Calculated properties

Cs2Ge4O9 in P63/m / r²SCAN / main component Vzz of the EFG tensor at Cs: 12.8 ×10²¹ V/m² / asymmetry parameter η of the Cs EFG tensor: 0.00 / modulus of the cesium nuclear quadrupole coupling e²Qq/h: 1.06 MHz / highest-frequency Cs NQR line: 0.227 MHz
ThPtAs in P3m1 / r²SCAN / main component Vzz of the EFG tensor at Th: 10.8 ×10²¹ V/m² / asymmetry parameter η of the Th EFG tensor: 0.00 / modulus of the thorium nuclear quadrupole coupling e²Qq/h: 813 MHz / highest-frequency Th NQR line: 244 MHz / main component Vzz of the EFG tensor at As: -10.1 ×10²¹ V/m² / asymmetry parameter η of the As EFG tensor: 0.00
CaAg2V4O12 in P4/nbm / r²SCAN / main component Vzz of the EFG tensor at V: -5.15 ×10²¹ V/m² / asymmetry parameter η of the V EFG tensor: 0.40 / modulus of the vanadium nuclear quadrupole coupling e²Qq/h: 6.48 MHz / highest-frequency V NQR line: 1.36 MHz
CaMg2Rh in Pnma / r²SCAN / main component Vzz of the EFG tensor at Ca: 3.11 ×10²¹ V/m² / asymmetry parameter η of the Ca EFG tensor: 0.91 / modulus of the calcium nuclear quadrupole coupling e²Qq/h: 3.07 MHz / highest-frequency Ca NQR line: 0.600 MHz / main component Vzz of the EFG tensor at Mg: 2.02 ×10²¹ V/m² / asymmetry parameter η of the Mg EFG tensor: 0.76
LaScNi2Ga2 in P-3m1 / r²SCAN / main component Vzz of the EFG tensor at La: -9.45 ×10²¹ V/m² / asymmetry parameter η of the La EFG tensor: 0.00 / modulus of the lanthanum nuclear quadrupole coupling e²Qq/h: 47.1 MHz / highest-frequency La NQR line: 10.1 MHz / main component Vzz of the EFG tensor at Sc: 1.79 ×10²¹ V/m² / asymmetry parameter η of the Sc EFG tensor: 0.00
AgCuZnGeTe4 in I-4 / r2SCAN+rVV10 / main component Vzz of the EFG tensor at Ag: -0.99 ×10²¹ V/m² / asymmetry parameter η of the Ag EFG tensor: 0.00 / main component Vzz of the EFG tensor at Cu: -1.41 ×10²¹ V/m² / asymmetry parameter η of the Cu EFG tensor: 0.00 / modulus of the copper nuclear quadrupole coupling e²Qq/h: 7.49 MHz / highest-frequency Cu NQR line: 3.74 MHz
CaAgAu2Al2 in P-3m1 / r²SCAN / main component Vzz of the EFG tensor at Ca: -0.65 ×10²¹ V/m² / asymmetry parameter η of the Ca EFG tensor: 0.00 / modulus of the calcium nuclear quadrupole coupling e²Qq/h: 0.639 MHz / highest-frequency Ca NQR line: 0.137 MHz / main component Vzz of the EFG tensor at Ag: 2.24 ×10²¹ V/m² / asymmetry parameter η of the Ag EFG tensor: 0.00
BiRuSbO6 in P-31c / r²SCAN / main component Vzz of the EFG tensor at O: -8.92 ×10²¹ V/m² / asymmetry parameter η of the O EFG tensor: 0.26 / modulus of the oxygen nuclear quadrupole coupling e²Qq/h: 5.52 MHz / highest-frequency O NQR line: 1.63 MHz
AgZnF6 in P-31c / r²SCAN / main component Vzz of the EFG tensor at Ag: -14.9 ×10²¹ V/m² / asymmetry parameter η of the Ag EFG tensor: 0.29 / main component Vzz of the EFG tensor at Zn: -4.08 ×10²¹ V/m² / asymmetry parameter η of the Zn EFG tensor: 0.43 / modulus of the zinc nuclear quadrupole coupling e²Qq/h: 12.0 MHz / highest-frequency Zn NQR line: 3.49 MHz
NaCa6TiSi4O16(O2) in P-1 / r²SCAN / main component Vzz of the EFG tensor at Na: -1.60 ×10²¹ V/m² / asymmetry parameter η of the Na EFG tensor: 0.59 / modulus of the sodium nuclear quadrupole coupling e²Qq/h: 4.02 MHz / highest-frequency Na NQR line: 2.13 MHz / main component Vzz of the EFG tensor at Ti: -9.90 ×10²¹ V/m² / asymmetry parameter η of the Ti EFG tensor: 0.14
Cs2TlZn2F7 in I4/mmm / r²SCAN / main component Vzz of the EFG tensor at Cs: 2.86 ×10²¹ V/m² / asymmetry parameter η of the Cs EFG tensor: 0.00 / modulus of the cesium nuclear quadrupole coupling e²Qq/h: 0.237 MHz / highest-frequency Cs NQR line: 0.051 MHz / main component Vzz of the EFG tensor at Tl: -0.50 ×10²¹ V/m² / asymmetry parameter η of the Tl EFG tensor: 0.00
WCrB2 in I-4m2 / r²SCAN / main component Vzz of the EFG tensor at W: -2.07 ×10²¹ V/m² / asymmetry parameter η of the W EFG tensor: 0.07 / main component Vzz of the EFG tensor at Cr: -2.44 ×10²¹ V/m² / asymmetry parameter η of the Cr EFG tensor: 0.54 / modulus of the chromium nuclear quadrupole coupling e²Qq/h: 8.84 MHz / highest-frequency Cr NQR line: 4.63 MHz
Mn2Ti3W(PO4)6 in R3 / r2SCAN+U / main component Vzz of the EFG tensor at W: 3.53 ×10²¹ V/m² / asymmetry parameter η of the W EFG tensor: 0.00
KPSe2S in Immm / r2SCAN+rVV10 / main component Vzz of the EFG tensor at K: 0.71 ×10²¹ V/m² / asymmetry parameter η of the K EFG tensor: 0.04 / modulus of the potassium nuclear quadrupole coupling e²Qq/h: 1.04 MHz / highest-frequency K NQR line: 0.520 MHz / main component Vzz of the EFG tensor at P: -4.34 ×10²¹ V/m² / asymmetry parameter η of the P EFG tensor: 0.52
La5Rh2Ge5 in C2/m / r²SCAN / main component Vzz of the EFG tensor at Rh: 13.3 ×10²¹ V/m² / asymmetry parameter η of the Rh EFG tensor: 0.23
V5NiRh4 in Pmmm / r²SCAN / main component Vzz of the EFG tensor at Ni: -1.14 ×10²¹ V/m² / asymmetry parameter η of the Ni EFG tensor: 0.36 / modulus of the nickel nuclear quadrupole coupling e²Qq/h: 4.48 MHz / highest-frequency Ni NQR line: 2.29 MHz
CuCdCr4O8 in I-4m2 / r2SCAN+U / main component Vzz of the EFG tensor at Cu: -21.9 ×10²¹ V/m² / asymmetry parameter η of the Cu EFG tensor: 0.00 / modulus of the copper nuclear quadrupole coupling e²Qq/h: 116 MHz / highest-frequency Cu NQR line: 58.2 MHz / main component Vzz of the EFG tensor at Cd: 4.21 ×10²¹ V/m² / asymmetry parameter η of the Cd EFG tensor: 0.00
Li4TiIrO6 in C2 / r²SCAN / main component Vzz of the EFG tensor at Ti: 2.04 ×10²¹ V/m² / asymmetry parameter η of the Ti EFG tensor: 0.37 / modulus of the titanium nuclear quadrupole coupling e²Qq/h: 12.2 MHz / highest-frequency Ti NQR line: 2.57 MHz
FeCrF6 in R-3 / r2SCAN+U / main component Vzz of the EFG tensor at F: 11.7 ×10²¹ V/m² / asymmetry parameter η of the F EFG tensor: 0.25
SrZn2AlSn in I4mm / r²SCAN / main component Vzz of the EFG tensor at Sn: -0.54 ×10²¹ V/m² / asymmetry parameter η of the Sn EFG tensor: 0.00
CaZrTiIr2 in I-4m2 / r²SCAN / main component Vzz of the EFG tensor at Ca: 1.65 ×10²¹ V/m² / asymmetry parameter η of the Ca EFG tensor: 0.00 / modulus of the calcium nuclear quadrupole coupling e²Qq/h: 1.63 MHz / highest-frequency Ca NQR line: 0.349 MHz / main component Vzz of the EFG tensor at Zr: 8.35 ×10²¹ V/m² / asymmetry parameter η of the Zr EFG tensor: 0.00
Sn4Bi2Sb in R-3m / r2SCAN+rVV10 / main component Vzz of the EFG tensor at Bi: 1.48 ×10²¹ V/m² / asymmetry parameter η of the Bi EFG tensor: 0.00 / modulus of the bismuth nuclear quadrupole coupling e²Qq/h: 15.1 MHz / highest-frequency Bi NQR line: 2.51 MHz
BaCu3Si2 in C2/m / r²SCAN / main component Vzz of the EFG tensor at Ba: -9.85 ×10²¹ V/m² / asymmetry parameter η of the Ba EFG tensor: 0.33 / modulus of the barium nuclear quadrupole coupling e²Qq/h: 56.2 MHz / highest-frequency Ba NQR line: 28.6 MHz
Y5ScN6 in C2/m / r²SCAN / main component Vzz of the EFG tensor at Sc: -0.076 ×10²¹ V/m² / asymmetry parameter η of the Sc EFG tensor: 0.04 / modulus of the scandium nuclear quadrupole coupling e²Qq/h: 0.404 MHz / highest-frequency Sc NQR line: 0.086 MHz